Simulation summary

When the gas-phase silylation Rh(acac)(cod) + Si2H6 → Rh(SiH3)(cod) + SiH3OC(CH3)(CHC(CH3)(O)) (acac: acetylacetonate, cod: 1,5-cyclooctadiene) is calculated with ωB97X-D3(BJ), the transition-state entropy at 298 K and 1 bar (relative to the separated reactants, singlet path, step 1 of 2) is -180.4 J/(mol K) and the zero-point contribution to the transition-state enthalpy (relative to the separated reactants, singlet path, step 1 of 2) is 7.8 kJ/mol.